Simulation summary

[r²SCAN+rVV10] Q³ α-cristobalite SiO2(101) surface (4.9 SiOH nm⁻²), band of the O-H stretch of weakly hydrogen-bonded OH bonded to Si (one mode per cell) at the reacting site before the step O-H* + SiH2I2 → O-SiH2I* + HI, in-plane cell area of 1.6 nm² (remark: such values missed their lab check in r2SCAN+rVV10; rough for a hydrogen-bonded group): Morse-corrected vibrational frequency = 3500 cm^-1